Simulation summary

CdHgBe3Se5 in Imm2
functional: DFT-PBE
longest distance from Hg to its first shell of neighbours: 2.670 Å

Pb2Si3C4Ge in R3m
functional: rev-vdW-DF2
density of states within about 0.2 eV of the Fermi level: 0.186 states/eV per atom